Calculated properties

With LDA, we obtain for C1 Si1 Ta2 in Pmc2$_1$, orthorhombic a DOS within ~0.2 eV of E$_F$ of 0.317 states/eV per atom.